Simulation summary

At the ωB97M-V/C-PCM//B3LYP-D4 level, the aqueous B(OH)2-OSi(OH)3 + H2O reaction with HF assistance (B-O cleavage, borosilicate glass cluster model) (3 additional explicit H₂O, etchant at 1 mol L⁻¹, associative reaction path) (remark: this method missed its lab check) shows a Gibbs energy of the intermediate relative to the separated reactants (adduct, 25 °C) of 41.3 kJ/mol. At the r2SCAN-D4/SMD//B3LYP-D4 level, HF-induced splitting of YF2(H2O)-OY(OH)2(H2O) (Y2O3 model cluster) at its Y–O bond under aqueous conditions (explicit solvation by 3 further H2O, 1 mol dm⁻³ etchant, mechanism in which the metal first coordinates the new ligand) (remark: this method missed its lab check; includes the metal's uptake of water; the metal may hold too few waters; forms with a further bridge, which can be much lower, were left out) shows a Gibbs energy of the intermediate relative to the separated reactants (with the bond whole and a new group other than water on the metal, 25 °C) of -126.1 kJ/mol, a Gibbs energy of the second transition state relative to the separated reactants (Y-O breaks, 25 °C) of -95.0 kJ/mol and a Gibbs energy of the product complex relative to the separated reactants (25 °C) of -103.1 kJ/mol. At the ωB97M-V/SMD//B3LYP-D4 level, acid hydrolysis of the Ga–As bond in the GaAs cluster model GaCl2(H2O)-AsH2 by aqueous H3O⁺ (3 more waters included explicitly, 1 mol dm⁻³ etchant, proceeds by hydrolysis) (remark: this method missed its lab check; includes the metal's uptake of water; the metal may hold too few waters) shows a Gibbs energy of the intermediate relative to the separated reactants (with the bond whole and no new group other than water on the metal, 25 °C) of 25.4 kJ/mol. At the ωB97M-V/C-PCM//B3LYP-D4 level, H3PO4-induced splitting of Si(OH)3-OSiF3 (SiO2 model cluster) at its Si–O bond under aqueous conditions (3 additional explicit H₂O, etchant at 1 mol L⁻¹, associative reaction path) (remark: this method missed its lab check) shows a Gibbs energy of the intermediate relative to the separated reactants (adduct, 25 °C) of 20.7 kJ/mol. At the ωB97M-V/C-PCM//B3LYP-D4 level, the aqueous cleavage of the B-O bond of BF2-OSi(OH)3 (a cluster model of borosilicate glass) by F⁻ (3 further explicit waters, etchant at 1 mol/L, associative path) (remark: this method missed its lab check) shows a Gibbs energy of the intermediate relative to the separated reactants (adduct, 25 °C) of -58.4 kJ/mol. According to LC-ωPBE-D3(BJ)/SMD//B3LYP-D4, H3PO4-induced splitting of Si(OH)2F-OSiH3 (SiO2 model cluster) at its Si–O bond under aqueous conditions (3 additional explicit H₂O, etchant at 1 mol L⁻¹, associative reaction path) (remark: this method missed its lab check) has a Gibbs energy of the intermediate relative to the separated reactants (adduct, 25 °C) of 23.9 kJ/mol. According to ωB97M-V/SMD//B3LYP-D4, HF2⁻-induced rupture of the Ge–Ge bond in the model SiGe cluster Ge(SiH3)2(OH)-GeH3 in water (direct mechanism with no adduct intermediate, 3 additional explicit waters, etchant concentration 1 mol/L) (remark: this method missed its lab check) has a Gibbs energy of the intermediate relative to the separated reactants (with the bond broken and a new group on the center, 25 °C) of 115.8 kJ/mol, a Gibbs energy of the second transition state relative to the separated reactants (H transfer, 25 °C) of 125.8 kJ/mol and a Gibbs energy of the product complex relative to the separated reactants (25 °C) of 7.2 kJ/mol. According to PBE0-D3(BJ)/SMD//B3LYP-D4, aqueous-phase H2SO5 oxidation of the Si-H bond, with Si(OSiH3)2(SiH3)-H as a cluster model of the native oxide of silicon (1 mol dm⁻³ preassociated etchant, 3 further water molecules treated explicitly, oxidation in more than one elementary step) (remark: this method missed its lab check; a structure keeps a stray imaginary mode) has a Gibbs energy of the intermediate relative to the separated reactants (adduct, 25 °C) of 62.5 kJ/mol. According to ωB97M-V/SMD//B3LYP-D4, the aqueous cleavage of the Ti-N bond of Ti(NH2)3-NHTi(NH2)3 (a cluster model of a nitrogen-rich nitride of Ti) by HF with H3O⁺ (extra explicit H2O: 3, etchant: 1 mol/L, preassociated, pathway: metal binds incoming ligand first) (remark: this method missed its lab check; includes the metal's uptake of water; the metal may hold too few waters; forms with a further bridge, which can be much lower, were left out) has a Gibbs energy of the intermediate relative to the separated reactants (with the bond whole and a new group other than water on the metal, 25 °C) of -577.7 kJ/mol and a Gibbs energy of the second transition state relative to the separated reactants (Ti-N breaks, 25 °C) of -527.7 kJ/mol.